First-principles data

| formula | symmetry | case | theory | isomer shift at Ir nuclei with respect to a metallic Ir absorber [mm/s] |
|---|---|---|---|---|
| Y2IrAl4Ge2 | I4/mmm | 193Ir Mössbauer spectrum | r²SCAN | 0.91 |
| orthorhombic Mo2Ni6Ir | Fmmm, No. 69 | 193Ir Mössbauer spectrum | r²SCAN | 1.32 |
| Ir2VGa | P4/mmm | 193Ir Mössbauer spectrum | r²SCAN | 0.40 |
| Y7Ir3 | P63mc | 193Ir Mössbauer spectrum | r²SCAN | 2.75 |